DFT results

WC (space group P6̄m2), free-standing (0001) nanofilm (thickness 1.85 nm), 13 atomic layers, both faces W-terminated, 300 K, current along [11-20] | PBEsol on rescaled r2SCAN geometries (remark: not checked against measurements) | ballistic Landauer conductance per width: 8.86 G₀/nm | ballistic conductance per unit cross-sectional area: 0.373 ×10¹⁵ S/m² | ballistic conductance per unit area relative to bulk: 1.23 | relative conductivity σ/σ_bulk (constant-τ approximation, same τ for both): 1.25
amorphous SiO2 with 4.1 OH per nm², reaction O-H* + IiPr → O* and (IiPr·H)* (IiPr = 1,3-diisopropylimidazol-2-ylidene), 1.45 nm² cell, gas at 10 Pa | transition-state theory on ωB97M-V//r2SCAN+rVV10 (remark: r2SCAN+rVV10 missed its lab check on sticking probabilities; no saddle was found; one patch of a glass that a learned potential made; the product can fall back, so it assumes a further step that takes 1 s; the reference surface relaxed to a lower form; the slab has a lower form) | log10 of the site-normalized net reaction rate in s⁻¹ at 150 °C, with competing channels neglected: 4.3 | log10 of the site-normalized net reaction rate in s⁻¹ at 250 °C, with competing channels neglected: 4.3 | log10 of the site-normalized net reaction rate in s⁻¹ at 350 °C, with competing channels neglected: 3.1 | log10 of the site-normalized net reaction rate in s⁻¹ at 450 °C, with competing channels neglected: 0.6
gas-phase reaction BHCl2 → BCl + HCl | ωB97M-V//PBE0-D3(BJ) (remark: not checked against measurements) | Δ_rH(298 K): 343.1 kJ mol⁻¹
cleavage of the Ga–O bond by aqueous HF₂⁻ in the Ga(OH)₂(H₂O)-OGa(OH)₂(H₂O) cluster model of Ga₂O₃, 3 further explicit waters, etchant at 1 mol/L, a path on which the metal first binds the new group | ωB97M-V/SMD//B3LYP-D4 (remark: this method missed its lab check; the change with temperature is unreliable; rough, as its top isn't a saddle; the metal has fewer neighbors than in many solids, so may react far more easily than its film; the metal may hold too few waters; ωB97M-V's barriers on metals are below measured ones; forms with a further bridge, which can be much lower, were left out) | largest free energy barrier at 80 °C measured from the reactants or any preceding minimum: 24.4 kJ mol⁻¹ | log10 of the pseudo-first-order Eyring rate constant per bond in s⁻¹ at 80 °C and 1 mol/L etchant: 9.3